Interstitial Cu at the P core of the 30° Shockley partial in GaP (F-43m) (Burgers vector 1/6⟨112⟩, line along ⟨110⟩, glide plane (111), core structure: glide set, with its core atoms paired along the line, one defect per 15.4 Å of line) was studied in r²SCAN, where its distance from Cu to its nearest atom (in the bulk, charge +1) equals 2.39 Å and its Löwdin charge of Cu (in the bulk, charge +1) equals 0.88 e.